{"compound": "TiSnO₄", "space_group": "#119", "system": "(1+1) SL", "method": "DFT-PBEsol", "remark": "doubtful: two programs disagree under PBEsol", "mean phonon thermal conductivity κph at a temperature of 300 K [W/(m K)]": 8.462, "κ_lat ⊥ c at 300 K [W/(m K)]": 10.36, "lattice thermal conductivity parallel to c (300 K) [W/(m K)]": 4.673, "isotopically pure lattice thermal conductivity κ_pure at 300 K, averaged over x, y and z [W/(m K)]": 8.514}